{"compound": "NiK2O2(110)", "space_group": "I4/mmm", "system": "d_slab = 5.5 Å", "method": "r²SCAN", "largest spin moment on one atom [μB]": 1.333}